Computed values

* WPdSi in Pnma, orthorhombic, cell parameters taken from TiPdSi: AM05 density of states within about 0.4 eV of the Fermi level 0.587 states/eV per atom
* CuZn7 in R-3m, rhombohedral: GGA-PBEsol lattice constant a 5.400 Å, lattice constant c 12.92 Å, density 7.959 g/cm³, mean distance to the nearest neighbour 2.658 Å
* Cu3AsTe4 in I-42m: HSE (remark: doubtful: it includes the strain energy of another functional's geometry) formation energy -0.12 eV per atom
* TiAu2In in P4/mmm, tetragonal: r²SCAN density of states within about 0.2 eV of the Fermi level 0.472 states/eV per atom, mean Fermi velocity 6.363 10⁵ m/s, spin polarisation near the Fermi level 9.38 %, largest spin moment on one atom 0.820 μB
* C4H4GaI3N2 in P-1: HSE06+D3(BJ) (remark: doubtful) electron effective mass 5.03 electron masses
* C3H6CrN2O6 in P21/m, at 1 GPa: MN12-SX calculated smallest direct gap 2.890 eV
* Cr8Co in I4/mmm, +4.5% biaxial strain in the (001) plane, other dimensions held: MEAM (force field) energy relative to the unstrained cell 54.31 meV/atom, mean in-plane stress, positive in tension 14.59 GPa
* ordered GaSe0.75S0.25 in Cm, monoclinic, [010]–[100] shear strain: +2.25%: r²SCAN+D3(BJ) (remark: doubtful) electron effective mass 0.39 electron masses
* KScNb2O6 in I-42m, tetragonal: GGA-PBEsol density of states within about 0.2 eV of the Fermi level 0.598 states/eV per atom
* LaMnSbO6 in P312, trigonal, under 6 GPa pressure: PBEsol+U largest spin moment on one atom 2.844 μB
* μ-Nb6Fe7 in R-3m: HSE volume 15.0 Å³ per atom
* ZrCrSi4C6 in Pmm2, orthorhombic, uniaxial strain ∥ [001]: -3%, transverse dimensions constant: r²SCAN mean distance to the nearest neighbour 1.904 Å, shortest distance from Cr to its first shell of neighbours 1.888 Å, longest distance from Cr to its first shell of neighbours 1.943 Å
* wurtzite ZnTe in P63mc: TASK hole mass (harmonic mean over directions) 0.331 m_e; vs measured: ZnTe (F-43m): hole mass 0.65 m_e (298 K)
* YLu2TaO7 in Cmcm, +2.25% biaxial strain in the (001) plane, other dimensions held: r²SCAN (remark: doubtful) electron effective mass 1.18 electron masses
* Ba7Y3S2 in Cmmm, orthorhombic: HSEsol calculated band gap 0.00 eV
* CoPtSi2 in P2_1, monoclinic: GGA-PBEsol density of states within about 0.2 eV of the Fermi level 0.405 states/eV per atom
* AuSbTe in C2/c, monoclinic: r²SCAN (remark: doubtful) hole mass (harmonic mean over directions) 0.206 m_e
* In3Ga3PSb5 in Pmm2, orthorhombic, (001) biaxial strain, ε = -3.6%: GGA-PBEsol volume 23.4 Å³ per atom
* RuCo2Ni2Si10 in R3m, rhombohedral, under 6 GPa pressure: HSE density of states within about 0.4 eV of the Fermi level 0.204 states/eV per atom
* Na2AgBiS4 in P-42c, tetragonal, 67% unlike-species pairs, P-4 ordering: r²SCAN volume 27.5 Å³ per atom
* Li2BaCrO4 in I-42m, tetragonal, cell parameters taken from Li2SrCrO4: SevenNet-l3i5 (machine-learned potential) bulk modulus 109 GPa
* NbRuCoGa in F-43m, cubic, cell parameters taken from NbRuCoAl: HSE magnetic moment 0.25 μB per atom
* Co3Ni in I4/mmm, tetragonal, under 2 GPa pressure: GGA-PBEsol mean Fermi velocity 3.077 10⁵ m/s, spin polarisation near the Fermi level -70.99 %, largest spin moment on one atom 1.735 μB
* C4H5BrAtN3 in P-1: rVV10 formation energy -0.14 eV per atom
* Cs2CdSnTeSe3 in P2_1, monoclinic: r²SCANh calculated band gap 2.59 eV
* scandium(III) selenide (Sc2Se3) in Pnma, orthorhombic: LDA calculated band gap 0.16 eV; vs measured: Sc2Se3 (Fddd): band gap 2.13 eV
* K2NiF4-type dicalcium silicate, under 4 GPa pressure: LDA electron effective mass 0.57 electron masses
* HfNi8 in I4/mmm, tetragonal: MACE-MPA-0 (machine-learned potential) (remark: without LO-TO splitting) highest zone-center phonon 241 cm⁻¹
* Ge2Si11C in Imm2, +1.6% biaxial strain in the (100) plane: r²SCAN volume 19.3 Å³ per atom
* C12H8Br2CuN4 in P-1, triclinic: r²SCAN (remark: doubtful: it includes the strain energy of another functional's geometry) formation energy -0.03 eV per atom
* C6H3F3 in C2/c, monoclinic: r²SCAN+D3(BJ) (remark: doubtful) hole mass (harmonic mean over directions) 6.889 m_e
* Ru3Pt2Ni in P3m1: SevenNet-l3i5 (machine-learned potential) elastic constant C44 59.50 GPa, Poisson's ratio (Hill average) 0.382, longitudinal speed of sound in a polycrystal 4.955 km/s, transverse speed of sound in a polycrystal 2.162 km/s, elastic Debye temperature 299.9 K